formula  space group  functional  result
Pu3IBr7  Cm, No. 8  r²SCAN+rVV10  DOS at EF with SOC 0.81 per eV per atom
Cu2Te2Se5  C2/m, No. 12  r²SCAN+rVV10  DOS at EF with SOC 0.19 per eV per atom
Zr2Ir6B  Fm-3m, No. 225  r2SCAN meta-GGA  DOS at EF with SOC 0.36 per eV per atom; cohesive energy including spin-orbit coupling 7.05 eV per atom
Hf2TeSe3  P-3m1, No. 164  r²SCAN+rVV10  DOS at EF with SOC 0.006 per eV per atom
SrIrPtSn2  P4/nmm, No. 129  r2SCAN meta-GGA  DOS at EF with SOC 0.56 per eV per atom
NpAsS  P21/m, No. 11  r2SCAN meta-GGA  DOS at EF with SOC 0.15 per eV per atom
samarium tritelluride  Cmcm, No. 63  r²SCAN+rVV10  DOS at EF with SOC 0.24 per eV per atom
AlTa7N8  Fm-3m  r2SCAN meta-GGA  DOS at EF with SOC 0.42 per eV per atom; cohesive energy including spin-orbit coupling 6.92 eV per atom
TaNbSe  P4/nmm, No. 129  r²SCAN+rVV10  DOS at EF with SOC 0.57 per eV per atom
C15 YIr2  Fd-3m, No. 227  r2SCAN meta-GGA  DOS at EF with SOC 0.73 per eV per atom; cohesive energy including spin-orbit coupling 6.50 eV per atom
Au4SnBi5  C2/m, No. 12  r²SCAN+rVV10  DOS at EF with SOC 0.32 per eV per atom
NpB2C  R-3m  r2SCAN meta-GGA  DOS at EF with SOC 0.32 per eV per atom
Ca2IrZn  R3m, No. 160  r²SCAN+rVV10  DOS at EF with SOC 0.67 per eV per atom; cohesive energy including spin-orbit coupling 3.55 eV per atom
Si2Te  Cmcm  r²SCAN+rVV10  DOS at EF with SOC 0.07 per eV per atom
Zr2GeAsTe2  P-4m2  r²SCAN+rVV10  DOS at EF with SOC 0.25 per eV per atom
Hg3Bi4Sb2  P-1  r²SCAN+rVV10  DOS at EF with SOC 0.36 per eV per atom